Simulation summary

When rutile (titanium dioxide) (external pressure of 4.5 GPa) is calculated with GFN1-xTB (tight binding), the enthalpy relative to the Fd-3m structure is -451.1 meV/atom.